Formula & Case & Functional & Nearest-neighbour Ca–Se distance, charge state 0 [angstrom] & Displacement of Ca from the lattice site in charge state 0 [angstrom] \\
\hline
zincblende SeZn & Ca_{Zn} defect & DD-RSH-CAM & 2.69 & 0.07 \\